compound  system  functional  remark  result
aqueous-phase deprotonation reaction C₅H₁₂NO₂S⁺ → C₅H₁₁NO₂S + H⁺  ligand, in any protonation state: L-methioninate  DLPNO-CCSD(T)/CBS//B3LYP-D4 plus ωB97M-V/SMD solvation with no outer waters and a literature proton hydration energy  the same calculation in ωB97M-V/SMD missed its lab check; the method's mean absolute error on like measurements is 3.2 log units  negative base-10 logarithm of the acid dissociation constant at 25 °C 2.7
dissociation of aqueous [Pt(NH₃)₂(H₂O)₂]²⁺ into [Pt(NH₃)₂(OH)(H₂O)]⁺ and H⁺  -  ωB97M-V/SMD//B3LYP-D4 with 12 explicit outer waters plus a DLPNO-CCSD(T) correction found without them  the same calculation in ωB97M-V/SMD missed its lab check; the method's mean absolute error on like measurements is 1.9 log units  negative base-10 logarithm of the acid dissociation constant at 25 °C 4.1
the aqueous equilibrium [Al(C3H3O4)(H2O)4]²⁺ ⇌ [Al(C3H2O4)(H2O)4]⁺ + H⁺  ligand, in any protonation state: malonate  ωB97M-V/SMD//B3LYP-D4 with no outer waters and a literature proton hydration energy  this method missed its lab check; the method's mean absolute error on like measurements is 4.1 log units  negative base-10 logarithm of the acid dissociation constant at 25 °C -6.6; standard Gibbs free energy of reaction at 25 °C -37.8 kJ mol⁻¹
equilibrium C₄H₅O₅⁻(aq) ⇌ C₄H₄O₅²⁻(aq) + H⁺(aq)  ligand, in any protonation state: L-malate  PBE0-D3(BJ)/SMD//B3LYP-D4 with 12 explicit outer waters  the method's mean absolute error on like measurements is 1.6 log units  negative base-10 logarithm of the acid dissociation constant at 25 °C 3.0